formula, method, hole barrier from the first layer into the second [eV], calculated first layer's gap [eV], calculated second layer's gap [eV]
BaTi0.75Sn0.25O3/Na0.5K0.5TaO3 heterostructure on BaTi0.75Sn0.25O3(001), a dielectric-dependent hybrid with spin–orbit coupling, 0.00787, 3.47, 3.78